DFT results

According to DFT (LDA), the (001) face of rock-salt yttrium monoselenide (Fm-3m) (slab thickness = 11.4 Å) has a density of states within about 0.2 eV of the Fermi level of 0.512 states/eV per atom.
According to HISS+SOC, the (010) face of Y5TiN6 (C2/m) (slab thickness = 5.0 Å) has a density of states within about 0.2 eV of the Fermi level of 0.209 states/eV per atom.
According to r²SCAN+SOC, the (110) surface of VPtGa (I4mm) (9.8 Å film) has a density of states within about 0.2 eV of the Fermi level of 0.683 states/eV per atom.
At the DFT (LDA) level, a sheet of PdTaF6 (C2/m) (1 layer) shows a density of states within about 0.2 eV of the Fermi level of 0.631 states/eV per atom.